First-principles data

Formula; Symmetry; System; Functional; Surface energy [J/m2]
NaRhSe2(11-20) slab; R-3m, no. 166; 5.7 Å film; PET-OMat-S (machine-learned potential); 0.72